| formula | symmetry | theory | mean atomic volume [Å^3/atom] |
|---|---|---|---|
| Ca₃PBr₂Cl | P4/mmm | vdW-DF2 | 30 |
| CsKMoOF5 | Imm2 | DFT (r2SCAN) | 19 |
| Hf₃O | R3̄c | DFT (r2SCAN) | 17 |
| Y₅Cd | P4/mmm | DFT-LDA | 28 |